Relaxed structures from a DFT study of interstitial H near the interface of GeO2 on Ge(111)

They can include metastable forms and reference structures, such as a clean host or a free molecule. Learned potentials proposed many of the starting structures, and made any amorphous part.

A periodic cell (Ge119H5O64, net moment 1 μB), relaxed in r2SCAN:
188
Lattice="12.0419 0 0 -2.007 10.4286 0 0.332 0.7601 27.855" pbc="T T T"
Ge 4.212 0.216 0.791
Ge 6.193 3.693 0.815
Ge 2.097 3.627 0.94
Ge 4.109 7.231 0.855
Ge 11.92 0.308 0.987
Ge -0.013 7.163 0.973
Ge 10.102 3.765 1.142
Ge 8.142 0.243 1.178
Ge 8.178 7.287 1.207
Ge 0.029 9.566 1.481
Ge 4.158 2.533 1.63
Ge 2.093 6.029 1.585
Ge 6.098 6.042 1.606
Ge 0.071 2.583 1.834
Ge 4.09 9.475 1.796
Ge 8.1 2.582 1.861
Ge 10.107 6.047 1.987
Ge 8.087 9.539 2.057
Ge 4.13 2.542 4.122
Ge 2.086 6.027 4.083
Ge 6.104 6.023 4.106
Ge 0.077 9.539 4.059
Ge 4.1 9.506 4.237
Ge 0.096 2.565 4.27
Ge 8.104 2.586 4.297
Ge 10.122 6.033 4.397
Ge 8.114 9.519 4.446
Ge 4.087 4.871 4.933
Ge 2.111 1.392 5.004
Ge 6.094 1.399 5.042
Ge 2.055 8.342 4.961
Ge 10.119 1.437 5.121
Ge 0.126 4.878 5.063
Ge 8.055 4.902 5.09
Ge 6.072 8.303 5.066
Ge 10.162 8.382 5.12
Ge 4.087 4.868 7.403
Ge 2.107 1.391 7.492
Ge 6.105 1.411 7.486
Ge 0.12 4.862 7.503
Ge 8.06 4.896 7.533
Ge 2.073 8.337 7.45
Ge 6.077 8.317 7.516
Ge 10.123 1.427 7.56
Ge 10.139 8.366 7.59
Ge 4.114 0.232 8.278
Ge 2.126 3.712 8.323
Ge 6.042 3.723 8.322
Ge 10.098 3.769 8.287
Ge 0.097 7.16 8.329
Ge 4.059 7.151 8.302
Ge 6.092 10.653 8.283
Ge 12.126 0.27 8.384
Ge 8.084 7.201 8.373
Ge 10.07 3.806 10.717
Ge 2.144 10.654 10.723
Ge 6.083 10.658 10.724
Ge 2.157 3.733 10.797
Ge 6.023 3.707 10.784
Ge 0.106 7.12 10.768
Ge 4.077 7.135 10.774
Ge 8.047 7.178 10.847
Ge 10.103 10.706 11.028
Ge 8.067 2.571 11.446
Ge 0.153 9.456 11.425
Ge 0.055 2.723 11.508
Ge 4.111 9.45 11.542
Ge 10.089 6.08 11.644
Ge 8.024 9.496 11.644
Ge 4.082 2.48 11.72
Ge 2.092 6.021 11.725
Ge 6.032 5.987 11.716
H 10.184 10.774 12.683
Ge 8.081 2.597 13.845
Ge 0.129 9.462 13.822
Ge 0.063 2.68 13.946
Ge 4.176 9.421 13.981
Ge 10.062 6.049 14.109
Ge 8.11 9.536 14.126
Ge 4.076 2.416 14.249
Ge 6.016 5.935 14.229
Ge 2.032 6.059 14.236
Ge 1.904 1.282 14.709
Ge 10.075 1.522 14.658
Ge 6.235 1.279 14.752
Ge 8.082 4.813 14.821
Ge 10.195 8.406 14.761
Ge 2.099 8.474 14.819
Ge 6.162 8.29 14.924
Ge 3.944 4.725 15.044
Ge -0.016 4.91 14.978
O 6.884 0.759 16.344
O 9.913 2.122 16.34
H 8.249 4.628 16.324
O 1.247 1.068 16.372
O 10.624 8.581 16.508
O 2.031 9.016 16.544
O 6.471 8.292 16.702
O 3.768 4.328 16.776
O 4.01 7.223 17.282
Ge -1.285 10.117 17.328
Ge 0.211 5.239 17.425
O 1.389 6.531 17.485
O 6.27 5.608 17.689
Ge 5.653 7.242 17.837
Ge 2.45 7.848 17.784
Ge 10.171 1.475 17.927
O 9.138 10.453 17.921
Ge 6.991 1.259 17.997
O 6.305 2.865 18.045
O 1.181 3.941 18.154
Ge 2.92 3.862 18.211
O 10.933 5.847 18.409
O 3.268 2.177 18.526
O 8.607 1.176 18.646
O -0.101 9.993 18.608
O 11.019 2.73 18.797
Ge 6.81 4.356 18.78
O 8.548 4.382 18.885
O 4.067 10.502 18.861
O 8.571 7.186 19.305
Ge 9.538 5.724 19.427
O 2.458 8.349 19.448
Ge 2.483 0.959 19.512
O 3.523 4.879 19.518
O 5.813 7.765 19.491
Ge 3.098 9.835 20.126
Ge 7.357 7.932 20.322
O 1.129 1.507 20.448
Ge 11.782 2.549 20.365
O 6.176 4.403 20.412
O 7.682 9.636 20.363
O 1.752 10.849 20.575
Ge 4.512 4.616 20.925
O 0.292 4.064 21.005
O 9.934 5.536 21.105
O 10.467 1.895 21.319
O 4.059 9.565 21.543
O 0.426 6.749 21.688
Ge 7.913 10.717 21.705
O 3.954 3.251 21.868
Ge -0.571 5.298 21.913
O 4.529 6.035 21.933
O 7.238 7.137 21.881
O 0.225 9.537 22.584
O 9.245 9.989 22.58
O 6.418 10.811 22.59
Ge 5.877 6.651 22.866
Ge 0.8 7.915 22.917
Ge 3.888 9.027 23.195
O 2.495 7.973 23.293
O 2.063 1.838 23.395
H 11.233 4.922 23.352
H 8.582 0.685 23.497
Ge 3.374 2.99 23.488
O 5.242 8.045 23.699
O 6.362 5.412 24.042
Ge 0.034 10.612 23.955
O 2.759 4.478 24.179
O -0.126 7.462 24.338
Ge 9.16 9.803 24.294
O 3.966 10.348 24.345
O 8.723 8.146 24.535
O 4.624 2.414 24.585
O -1.349 10.274 24.942
O 7.972 10.908 24.945
O 1.286 10.332 25.147
Ge 4.784 0.797 25.275
O 9.939 3.122 25.757
Ge 2.916 5.076 25.812
Ge 6.166 5.479 25.79
Ge 0.41 6.776 25.832
O -0.143 5.119 25.918
O 9.223 5.795 25.875
O 2.143 6.637 25.947
Ge 8.479 7.353 26.051
O 4.513 5.524 26.305
O 6.78 7.034 26.319
Ge 10.111 1.491 26.363
Ge 10.335 4.624 26.58
O 6.843 4.271 26.883
O 5.183 0.93 26.956
O 2.345 3.969 27.036
O -0.167 7.801 27.103
O 11.659 1.348 27.169
H 4.422 8.155 27.195
O 8.702 0.991 27.262
O 8.928 8.421 27.343

A periodic cell (Ge119H5O64, charge +1), relaxed in r2SCAN:
188
Lattice="12.0419 0 0 -2.007 10.4286 0 0.332 0.7601 27.855" pbc="T T T"
Ge 4.216 0.207 0.781
Ge 6.195 3.683 0.806
Ge 4.114 7.222 0.85
Ge 2.1 3.615 0.927
Ge 11.92 0.299 0.977
Ge -0.013 7.151 0.966
Ge 10.104 3.751 1.125
Ge 8.143 0.235 1.17
Ge 8.183 7.276 1.2
Ge 0.03 9.557 1.459
Ge 4.161 2.523 1.618
Ge 2.096 6.015 1.563
Ge 6.103 6.032 1.596
Ge 0.073 2.575 1.819
Ge 8.101 2.574 1.847
Ge 4.093 9.466 1.787
Ge 10.109 6.029 1.974
Ge 8.087 9.528 2.043
Ge 0.076 9.528 4.035
Ge 4.134 2.529 4.11
Ge 2.087 6.003 4.059
Ge 6.108 6.011 4.1
Ge 4.104 9.495 4.228
Ge 0.095 2.556 4.253
Ge 8.101 2.581 4.281
Ge 10.124 6.016 4.381
Ge 8.114 9.509 4.429
Ge 4.089 4.857 4.92
Ge 2.055 8.318 4.917
Ge 2.114 1.384 4.978
Ge 6.098 1.389 5.035
Ge 10.113 1.431 5.09
Ge 0.128 4.867 5.054
Ge 8.06 4.892 5.09
Ge 6.075 8.292 5.054
Ge 10.162 8.363 5.087
Ge 4.087 4.857 7.392
Ge 2.073 8.283 7.399
Ge 2.093 1.383 7.461
Ge 6.122 1.398 7.486
Ge 10.112 1.427 7.518
Ge 0.118 4.85 7.499
Ge 8.071 4.886 7.54
Ge 6.084 8.304 7.504
Ge 10.136 8.345 7.547
Ge 2.1 10.617 8.175
Ge 12.109 0.251 8.304
Ge 2.128 3.701 8.318
Ge 6.04 3.716 8.313
Ge 10.107 3.749 8.297
Ge 4.067 7.138 8.291
Ge 0.089 7.153 8.325
Ge 6.107 10.636 8.28
Ge 8.089 7.197 8.375
Ge 2.134 10.257 10.576
Ge 12.1 0.297 10.748
Ge 10.095 3.758 10.732
Ge 6.129 10.656 10.724
Ge 2.077 3.784 10.799
Ge 6.091 3.775 10.774
Ge 0.062 7.126 10.773
Ge 4.09 7.098 10.766
Ge 8.087 7.221 10.855
H 4.104 1.373 11.18
Ge 8.08 2.559 11.467
Ge 0.021 9.459 11.459
Ge 0.059 2.627 11.557
Ge 4.191 9.396 11.559
Ge 6.075 6.034 11.735
Ge 10.082 6.042 11.654
Ge 2.067 6.066 11.734
Ge 8.116 9.553 11.666
Ge 4.083 2.871 11.898
Ge 0.104 9.503 13.848
Ge 8.09 2.625 13.865
Ge 0.055 2.674 13.986
Ge 4.162 9.439 13.999
Ge 10.065 6.064 14.117
Ge 2.017 6.075 14.246
Ge 8.131 9.566 14.152
Ge 6.027 5.963 14.251
Ge 4.079 2.459 14.369
Ge 10.067 1.538 14.705
Ge 1.897 1.309 14.76
Ge 6.254 1.301 14.77
Ge 8.089 4.838 14.848
Ge 10.194 8.418 14.801
Ge 2.079 8.486 14.818
Ge 6.165 8.32 14.928
Ge -0.023 4.92 14.992
Ge 3.943 4.789 15.113
O 6.889 0.752 16.35
H 8.26 4.645 16.348
O 1.264 1.078 16.42
O 9.897 2.143 16.377
O 10.644 8.59 16.536
O 1.994 9.029 16.535
O 6.489 8.316 16.696
O 3.752 4.366 16.828
O 4.017 7.285 17.251
Ge 0.209 5.255 17.44
Ge -1.286 10.126 17.368
O 1.411 6.528 17.461
O 6.253 5.634 17.675
Ge 5.655 7.274 17.834
Ge 2.446 7.867 17.779
O 9.119 10.453 17.907
Ge 6.982 1.275 18.005
Ge 10.159 1.481 17.961
O 6.317 2.89 17.995
O 1.16 3.95 18.167
Ge 2.898 3.882 18.259
O 10.918 5.875 18.386
O 3.254 2.197 18.562
O -0.109 10.004 18.649
O 8.591 1.177 18.666
O 11.015 2.726 18.829
Ge 6.8 4.376 18.762
O 8.539 4.407 18.864
O 4.026 10.534 18.85
O 8.558 7.205 19.291
Ge 9.527 5.746 19.42
O 2.45 8.364 19.439
O 5.81 7.797 19.484
Ge 2.477 0.973 19.553
O 3.491 4.909 19.554
Ge 3.094 9.844 20.134
Ge 7.355 7.954 20.322
Ge 11.769 2.556 20.405
O 6.16 4.401 20.388
O 7.686 9.656 20.366
O 1.117 1.515 20.481
O 1.751 10.854 20.602
Ge 4.509 4.626 20.939
O 0.283 4.079 21.019
O 9.929 5.553 21.092
O 10.451 1.907 21.352
O 4.071 9.556 21.532
O 0.42 6.764 21.684
Ge 7.905 10.722 21.725
O 3.959 3.253 21.872
Ge -0.583 5.32 21.917
O 4.54 6.046 21.939
O 7.24 7.147 21.873
O 0.224 9.546 22.591
O 9.245 9.988 22.583
O 6.405 10.798 22.601
Ge 5.887 6.663 22.873
Ge 0.803 7.925 22.917
Ge 3.893 9.032 23.192
O 2.499 7.98 23.288
O 2.064 1.843 23.403
H 11.204 4.951 23.354
H 8.561 0.667 23.511
Ge 3.376 2.994 23.493
O 5.248 8.055 23.704
O 6.375 5.421 24.042
Ge 0.035 10.618 23.965
O 2.765 4.489 24.174
O -0.12 7.463 24.337
Ge 9.166 9.795 24.295
O 3.966 10.361 24.332
O 8.731 8.135 24.531
O 4.624 2.423 24.595
O -1.348 10.274 24.949
O 7.968 10.889 24.947
O 1.287 10.339 25.157
Ge 4.788 0.803 25.273
O 9.942 3.113 25.742
Ge 2.923 5.077 25.808
Ge 6.171 5.478 25.788
Ge 0.414 6.77 25.827
O -0.136 5.111 25.909
O 9.224 5.784 25.87
O 2.147 6.636 25.959
Ge 8.487 7.345 26.047
O 4.52 5.525 26.308
O 6.789 7.028 26.329
Ge 10.108 1.484 26.354
Ge 10.34 4.613 26.562
O 6.845 4.263 26.878
O 5.196 0.924 26.954
O 2.355 3.96 27.026
O -0.172 7.787 27.101
O 11.654 1.348 27.166
H 4.431 8.151 27.19
O 8.698 0.993 27.257
O 8.939 8.41 27.341

A periodic cell (Ge119H5O64, charge +1), relaxed in r2SCAN:
188
Lattice="12.0419 0 0 -2.007 10.4286 0 0.332 0.7601 27.855" pbc="T T T"
Ge 4.204 0.2 0.776
Ge 6.185 3.682 0.82
Ge 2.088 3.62 0.924
Ge 4.106 7.222 0.856
Ge 11.91 0.298 0.972
Ge -0.018 7.154 0.97
Ge 10.093 3.754 1.128
Ge 8.137 0.235 1.169
Ge 8.173 7.276 1.204
Ge 0.02 9.558 1.47
Ge 4.148 2.52 1.614
Ge 2.089 6.019 1.576
Ge 6.094 6.033 1.608
Ge 0.063 2.576 1.817
Ge 4.085 9.468 1.788
Ge 8.094 2.573 1.853
Ge 10.102 6.034 1.976
Ge 8.08 9.529 2.047
Ge 0.07 9.534 4.048
Ge 4.124 2.534 4.109
Ge 2.082 6.019 4.074
Ge 6.101 6.019 4.11
Ge 4.095 9.504 4.232
Ge 0.091 2.565 4.253
Ge 8.095 2.586 4.287
Ge 10.119 6.024 4.384
Ge 8.11 9.516 4.435
Ge 4.082 4.863 4.927
Ge 2.05 8.335 4.945
Ge 2.106 1.392 4.982
Ge 6.089 1.397 5.038
Ge 10.11 1.44 5.092
Ge 0.123 4.877 5.059
Ge 8.055 4.9 5.093
Ge 6.068 8.302 5.061
Ge 10.157 8.367 5.101
Ge 4.081 4.864 7.4
Ge 2.069 8.333 7.434
Ge 2.103 1.397 7.463
Ge 6.102 1.412 7.487
Ge 10.111 1.439 7.52
Ge 0.12 4.871 7.504
Ge 8.065 4.9 7.542
Ge 6.076 8.321 7.513
Ge 10.136 8.357 7.567
Ge 4.102 0.225 8.249
Ge 8.106 0.231 8.275
Ge 12.112 0.269 8.306
Ge 2.118 3.712 8.325
Ge 6.042 3.73 8.32
Ge 10.106 3.768 8.289
Ge 0.097 7.171 8.342
Ge 4.057 7.15 8.291
Ge 8.08 7.208 8.383
Ge 10.102 3.781 10.724
Ge 2.124 10.641 10.688
Ge 6.12 10.669 10.721
Ge 2.141 3.715 10.809
Ge 6.023 3.716 10.785
Ge 4.073 7.148 10.767
Ge 0.103 7.154 10.799
Ge 10.104 10.709 10.753
Ge 8.062 7.205 10.873
Ge 8.074 2.587 11.433
Ge 0.091 9.517 11.427
Ge 0.066 2.629 11.516
Ge 4.121 9.472 11.495
Ge 10.098 6.068 11.635
Ge 8.102 9.551 11.649
Ge 4.082 2.45 11.671
Ge 2.104 6.022 11.731
Ge 6.019 6.003 11.722
Ge 8.086 2.654 13.832
Ge 0.058 9.584 13.821
Ge 0.043 2.711 13.947
Ge 4.166 9.479 13.928
Ge 10.057 6.088 14.097
Ge 8.141 9.622 14.139
Ge 4.078 2.332 14.187
H 4.105 3.893 14.345
Ge 6.069 6.04 14.256
Ge 1.944 6.183 14.251
Ge 6.269 1.32 14.747
Ge 10.065 1.59 14.694
Ge 2.055 8.592 14.749
Ge 1.866 1.367 14.771
Ge 10.188 8.443 14.782
Ge 8.099 4.849 14.855
Ge 6.167 8.393 14.896
Ge -0.043 4.927 14.988
Ge 3.917 5.473 15.581
O 6.928 0.789 16.329
O 1.266 1.117 16.447
O 9.916 2.183 16.377
H 8.284 4.652 16.353
O 10.63 8.612 16.521
O 2.152 9.053 16.51
O 3.608 4.149 16.72
O 6.364 8.338 16.705
O 3.98 6.96 17.125
O 1.312 6.567 17.314
Ge 0.172 5.217 17.442
Ge -1.301 10.142 17.354
O 6.233 5.536 17.636
Ge 2.431 7.806 17.688
Ge 5.66 7.179 17.79
O 9.111 10.469 17.919
Ge 6.991 1.246 17.997
Ge 10.165 1.509 17.955
O 6.257 2.831 18.09
Ge 2.896 3.826 18.289
O 1.171 4.035 18.301
O 10.912 5.886 18.405
O 3.239 2.153 18.613
O -0.118 9.962 18.628
O 8.598 1.208 18.666
O 11.048 2.735 18.828
Ge 6.811 4.322 18.783
O 8.549 4.366 18.824
O 4.072 10.451 18.811
O 8.475 7.136 19.276
Ge 9.508 5.717 19.414
O 5.732 7.692 19.442
O 2.592 8.233 19.351
O 3.607 4.887 19.491
Ge 2.469 0.9 19.57
Ge 3.136 9.75 20.083
Ge 7.276 7.898 20.307
O 7.572 9.604 20.334
Ge 11.765 2.514 20.419
O 6.211 4.436 20.419
O 1.112 1.463 20.492
O 1.763 10.716 20.558
Ge 4.54 4.609 20.943
O 0.256 4.015 21.102
O 9.895 5.51 21.085
O 10.411 1.841 21.294
O 4.095 9.461 21.491
O 0.372 6.732 21.685
Ge 7.84 10.67 21.69
O 3.959 3.232 21.849
Ge -0.628 5.288 21.94
O 4.514 6.021 21.948
O 7.185 7.13 21.872
O 9.171 9.926 22.547
O 0.173 9.526 22.561
O 6.352 10.792 22.581
Ge 5.852 6.641 22.897
Ge 0.757 7.909 22.906
O 2.461 7.967 23.236
Ge 3.863 9.006 23.171
O 2.059 1.83 23.354
H 11.128 4.957 23.38
H 8.528 0.67 23.485
Ge 3.365 2.983 23.477
O 5.204 8.03 23.722
Ge 0.005 10.61 23.93
O 6.356 5.399 24.05
O 2.753 4.475 24.158
O -0.151 7.468 24.337
Ge 9.121 9.785 24.27
O 3.919 10.359 24.279
O 8.703 8.126 24.531
O 4.601 2.408 24.585
O -1.392 10.293 24.898
O 7.94 10.896 24.924
O 1.253 10.321 25.123
Ge 4.754 0.782 25.257
O 9.939 3.109 25.738
Ge 2.903 5.071 25.795
Ge 6.156 5.465 25.801
Ge 0.399 6.772 25.825
O -0.155 5.115 25.902
O 9.207 5.776 25.865
O 2.134 6.635 25.913
Ge 8.47 7.337 26.051
Ge 10.099 1.477 26.345
O 4.499 5.515 26.297
O 6.769 7.022 26.323
Ge 10.326 4.61 26.566
O 5.166 0.886 26.935
O 6.831 4.255 26.888
O 2.327 3.967 27.019
O -0.168 7.797 27.099
O 11.646 1.325 27.153
H 4.424 8.143 27.196
O 8.691 0.987 27.253
O 8.925 8.405 27.339

A periodic cell (Ge119H5O64, charge +1), relaxed in r2SCAN:
188
Lattice="12.0419 0 0 -2.007 10.4286 0 0.332 0.7601 27.855" pbc="T T T"
Ge 4.202 0.208 0.784
Ge 6.182 3.684 0.816
Ge 2.085 3.62 0.938
Ge 4.097 7.223 0.853
Ge 11.906 0.302 0.979
Ge -0.026 7.154 0.971
Ge 10.088 3.753 1.131
Ge 8.129 0.237 1.171
Ge 8.165 7.281 1.199
Ge 0.016 9.56 1.463
Ge 4.146 2.525 1.625
Ge 2.081 6.022 1.579
Ge 6.087 6.035 1.599
Ge 0.058 2.578 1.826
Ge 4.078 9.467 1.79
Ge 8.087 2.574 1.855
Ge 10.09 6.034 1.97
Ge 8.072 9.532 2.046
Ge 0.062 9.531 4.04
Ge 4.12 2.533 4.116
Ge 2.072 6.023 4.078
Ge 6.092 6.019 4.102
Ge 4.088 9.498 4.231
Ge 0.081 2.561 4.261
Ge 8.086 2.583 4.289
Ge 10.097 6.028 4.376
Ge 8.098 9.516 4.432
Ge 4.074 4.863 4.925
Ge 2.102 1.385 4.983
Ge 6.083 1.389 5.04
Ge 0.101 4.88 5.041
Ge 2.041 8.339 4.951
Ge 10.098 1.437 5.099
Ge 8.04 4.896 5.092
Ge 6.06 8.298 5.06
Ge 10.145 8.371 5.091
Ge 4.083 4.875 7.397
Ge 2.057 8.336 7.442
Ge 2.088 1.367 7.466
Ge 6.101 1.394 7.488
Ge 10.096 1.431 7.527
Ge 0.073 4.883 7.481
Ge 8.048 4.896 7.542
Ge 6.071 8.312 7.51
Ge 10.118 8.355 7.55
Ge 2.092 3.709 8.239
Ge 4.102 0.229 8.277
Ge 12.094 0.258 8.314
Ge 6.028 3.706 8.313
Ge 10.081 3.757 8.301
Ge 0.076 7.178 8.332
Ge 4.047 7.156 8.297
Ge 6.092 10.642 8.292
Ge 8.074 7.202 8.381
Ge 10.045 3.789 10.739
Ge 1.793 3.931 10.664
Ge 2.146 10.571 10.727
Ge 6.123 10.64 10.737
Ge 6.065 3.728 10.775
Ge 4.082 7.113 10.767
Ge 0.048 7.187 10.778
Ge 10.093 10.705 10.759
Ge 8.058 7.2 10.862
Ge 8.065 2.547 11.468
H 2.968 3.03 11.467
Ge 0.072 9.527 11.471
Ge -0.038 2.608 11.562
Ge 4.151 9.418 11.551
Ge 6.04 5.995 11.738
Ge 2.051 6.116 11.749
Ge 10.077 6.069 11.665
Ge 8.106 9.53 11.675
Ge 4.396 2.288 11.884
Ge 8.104 2.586 13.87
Ge 0.104 9.461 13.86
Ge 0.083 2.644 13.994
Ge 4.187 9.403 13.992
Ge 10.066 6.035 14.129
Ge 6.036 5.923 14.247
Ge 8.133 9.532 14.163
Ge 2.02 6.043 14.259
Ge 4.13 2.377 14.386
Ge 10.087 1.506 14.711
Ge 6.297 1.243 14.822
Ge 1.925 1.263 14.774
Ge 8.094 4.798 14.85
Ge 10.196 8.387 14.816
Ge 2.101 8.466 14.819
Ge 6.169 8.275 14.938
Ge -0.02 4.886 15.001
Ge 3.959 4.729 15.062
O 6.971 0.713 16.387
O 1.248 1.065 16.423
O 9.906 2.118 16.381
H 8.257 4.616 16.352
O 2.052 9.028 16.532
O 10.639 8.572 16.551
O 6.477 8.259 16.708
O 3.728 4.295 16.773
O 4.004 7.205 17.274
Ge 0.215 5.238 17.448
O 1.354 6.567 17.403
Ge -1.285 10.108 17.378
O 6.246 5.575 17.689
Ge 5.646 7.214 17.846
Ge 2.447 7.846 17.776
O 9.128 10.441 17.935
Ge 7.014 1.238 18.042
Ge 10.178 1.476 17.973
O 6.313 2.838 18.037
Ge 2.928 3.853 18.244
O 1.192 3.976 18.21
O 10.923 5.848 18.399
O 3.26 2.166 18.55
O -0.095 9.982 18.648
O 8.622 1.187 18.709
O 11.054 2.724 18.818
Ge 6.809 4.332 18.784
O 8.549 4.368 18.863
O 4.068 10.476 18.869
O 8.555 7.164 19.302
Ge 9.531 5.71 19.427
O 2.446 8.335 19.439
O 3.561 4.882 19.518
O 5.806 7.744 19.494
Ge 2.49 0.949 19.554
Ge 3.103 9.807 20.14
Ge 7.351 7.916 20.329
Ge 11.788 2.541 20.404
O 6.189 4.369 20.419
O 7.68 9.617 20.364
O 1.135 1.498 20.483
O 1.77 10.835 20.598
Ge 4.528 4.601 20.942
O 0.295 4.053 21.047
O 9.928 5.51 21.1
O 10.454 1.88 21.321
O 4.07 9.516 21.544
O 0.407 6.747 21.691
Ge 7.903 10.7 21.709
O 3.94 3.238 21.867
Ge -0.584 5.295 21.93
O 4.542 6.021 21.941
O 7.238 7.126 21.889
O 0.221 9.534 22.592
O 9.242 9.98 22.581
O 6.405 10.79 22.586
Ge 5.882 6.641 22.882
Ge 0.79 7.91 22.923
Ge 3.883 9.005 23.206
O 2.486 7.956 23.297
O 2.053 1.831 23.405
H 11.202 4.934 23.369
H 8.561 0.677 23.489
Ge 3.365 2.98 23.493
O 5.236 8.027 23.719
Ge 0.024 10.605 23.966
O 6.368 5.4 24.053
O 2.757 4.474 24.18
O -0.135 7.454 24.342
Ge 9.151 9.793 24.294
O 3.955 10.338 24.341
O 8.705 8.136 24.532
O 4.619 2.406 24.585
O -1.36 10.261 24.949
O 7.959 10.896 24.942
O 1.276 10.327 25.16
Ge 4.777 0.789 25.274
O 9.925 3.114 25.746
Ge 2.91 5.067 25.813
Ge 6.16 5.467 25.798
Ge 0.403 6.765 25.833
O -0.149 5.107 25.92
O 9.214 5.788 25.873
O 2.136 6.628 25.958
Ge 8.469 7.345 26.049
O 4.508 5.511 26.315
O 6.772 7.021 26.334
Ge 10.096 1.484 26.354
Ge 10.324 4.613 26.569
O 6.837 4.258 26.89
O 5.181 0.923 26.956
O 2.339 3.959 27.038
O -0.179 7.788 27.105
O 11.642 1.35 27.168
H 4.411 8.147 27.193
O 8.687 0.99 27.258
O 8.918 8.416 27.339

A periodic cell (Ge119H5O64, charge +1), relaxed in r2SCAN:
188
Lattice="12.0419 0 0 -2.007 10.4286 0 0.332 0.7601 27.855" pbc="T T T"
Ge 4.209 0.208 0.778
Ge 6.188 3.684 0.807
Ge 4.105 7.225 0.845
Ge 2.092 3.622 0.93
Ge 11.915 0.302 0.975
Ge -0.018 7.155 0.964
Ge 10.096 3.754 1.125
Ge 8.136 0.237 1.166
Ge 8.174 7.278 1.195
Ge 0.024 9.56 1.46
Ge 4.153 2.525 1.616
Ge 2.089 6.023 1.573
Ge 6.093 6.035 1.592
Ge 0.066 2.578 1.82
Ge 8.094 2.575 1.847
Ge 4.086 9.468 1.784
Ge 10.102 6.034 1.97
Ge 8.081 9.53 2.038
Ge 0.073 9.532 4.037
Ge 4.126 2.533 4.108
Ge 2.082 6.021 4.072
Ge 6.096 6.016 4.093
Ge 4.095 9.499 4.226
Ge 0.092 2.561 4.255
Ge 8.094 2.581 4.282
Ge 10.118 6.021 4.378
Ge 8.108 9.511 4.424
Ge 4.08 4.86 4.923
Ge 2.05 8.337 4.946
Ge 2.109 1.385 4.978
Ge 6.088 1.39 5.035
Ge 6.068 8.296 5.049
Ge 10.109 1.433 5.088
Ge 0.124 4.874 5.052
Ge 8.048 4.897 5.074
Ge 10.157 8.368 5.084
Ge 4.078 4.857 7.396
Ge 2.07 8.332 7.438
Ge 2.106 1.384 7.46
Ge 6.1 1.399 7.483
Ge 10.108 1.426 7.516
Ge 0.118 4.863 7.495
Ge 8.05 4.896 7.52
Ge 6.074 8.31 7.498
Ge 10.133 8.353 7.544
Ge 12.114 0.259 8.303
Ge 2.116 3.696 8.317
Ge 6.037 3.714 8.311
Ge 10.091 3.765 8.252
Ge 4.056 7.144 8.285
Ge 0.09 7.166 8.319
Ge 6.096 10.643 8.271
Ge 2.096 10.652 8.273
Ge 8.082 7.203 8.359
Ge 10.06 3.79 10.68
Ge 2.137 10.647 10.728
Ge 6.112 10.646 10.716
Ge 2.13 3.714 10.802
Ge 6.023 3.711 10.777
Ge 4.077 7.125 10.756
Ge 0.086 7.152 10.765
Ge 8.062 7.194 10.839
Ge 10.096 10.698 10.755
Ge 0.023 2.64 11.447
Ge 8.067 2.56 11.425
Ge 0.093 9.513 11.421
Ge 4.125 9.441 11.52
Ge 10.089 6.065 11.622
Ge 8.101 9.53 11.633
Ge 4.079 2.474 11.715
Ge 2.078 6.02 11.691
Ge 6.042 5.994 11.701
Ge 8.113 2.593 13.825
Ge 0.135 9.333 13.81
Ge -0.166 2.793 13.866
H 1.305 2.082 14.024
Ge 4.202 9.4 13.957
Ge 10.045 6.036 14.089
Ge 8.139 9.512 14.119
Ge 6.037 5.922 14.213
Ge 2.057 6.008 14.196
Ge 4.212 2.44 14.259
Ge 10.045 1.464 14.723
Ge 6.313 1.244 14.759
Ge 8.088 4.79 14.836
Ge 2.147 8.401 14.789
Ge 10.189 8.375 14.808
Ge 2.276 1.03 14.926
Ge 6.177 8.271 14.919
Ge -0.013 4.957 14.997
Ge 3.967 4.73 15.078
O 1.214 1.041 16.344
H 8.259 4.612 16.338
O 6.955 0.742 16.35
O 9.904 2.124 16.375
O 10.621 8.568 16.545
O 2.009 8.999 16.494
O 6.494 8.28 16.689
O 3.752 4.322 16.792
O 4.015 7.255 17.252
Ge -1.31 10.104 17.368
Ge 0.211 5.243 17.45
O 1.396 6.529 17.454
O 6.248 5.605 17.676
Ge 5.656 7.247 17.83
Ge 2.447 7.857 17.765
O 9.114 10.457 17.921
Ge 6.991 1.259 18.007
Ge 10.154 1.488 17.972
O 6.306 2.866 18.007
O 1.174 3.941 18.164
Ge 2.913 3.861 18.236
O 10.917 5.858 18.392
O 3.24 2.165 18.516
O -0.096 10.002 18.61
O 8.594 1.185 18.688
O 11.027 2.732 18.821
Ge 6.8 4.353 18.767
O 4.026 10.507 18.827
O 8.539 4.386 18.857
O 8.561 7.185 19.297
Ge 9.525 5.723 19.424
O 2.439 8.358 19.424
Ge 2.478 0.96 19.541
O 3.519 4.88 19.528
O 5.811 7.779 19.477
Ge 3.097 9.83 20.123
Ge 7.353 7.935 20.323
Ge 11.773 2.548 20.402
O 6.169 4.38 20.396
O 7.684 9.637 20.365
O 1.113 1.494 20.462
O 1.756 10.848 20.584
Ge 4.514 4.609 20.936
O 0.293 4.064 21.026
O 9.928 5.515 21.094
O 10.446 1.892 21.328
O 4.072 9.549 21.521
O 0.407 6.756 21.678
Ge 7.904 10.709 21.721
O 3.944 3.242 21.864
Ge -0.581 5.304 21.922
O 4.537 6.035 21.925
O 7.236 7.128 21.872
O 0.219 9.54 22.578
O 9.246 9.988 22.582
O 6.405 10.795 22.596
Ge 5.879 6.649 22.871
Ge 0.795 7.918 22.91
Ge 3.888 9.025 23.183
O 2.495 7.971 23.262
O 2.055 1.834 23.392
H 11.211 4.935 23.36
H 8.563 0.66 23.506
Ge 3.366 2.986 23.49
O 5.241 8.047 23.692
O 6.361 5.407 24.038
Ge 0.029 10.609 23.956
O 2.757 4.48 24.17
O -0.127 7.461 24.329
Ge 9.16 9.793 24.297
O 3.96 10.354 24.321
O 8.719 8.135 24.525
O 4.618 2.413 24.584
O -1.35 10.265 24.945
O 7.965 10.894 24.941
O 1.286 10.326 25.141
Ge 4.782 0.794 25.267
O 9.94 3.115 25.736
Ge 2.912 5.075 25.804
Ge 6.162 5.471 25.787
Ge 0.408 6.773 25.824
O -0.145 5.116 25.904
O 9.216 5.783 25.861
O 2.141 6.638 25.937
Ge 8.476 7.342 26.042
O 4.51 5.519 26.301
O 6.777 7.026 26.315
Ge 10.104 1.487 26.352
Ge 10.332 4.615 26.562
O 5.187 0.919 26.947
O 6.839 4.26 26.877
O 2.339 3.968 27.027
O -0.171 7.795 27.095
O 11.652 1.347 27.16
H 4.418 8.15 27.185
O 8.692 0.996 27.251
O 8.928 8.409 27.333
